First-principles data

r²SCAN predicts that Mn4FePtNi4 [P4mm] (+0.8% biaxial strain in the (001) plane) has a mean density of states in a window of roughly ±0.2 eV centred on EF of 0.574 states/eV per atom, a spin polarization around the Fermi energy of -52.30 % and a highest spin moment of any atom of 3.740 μB.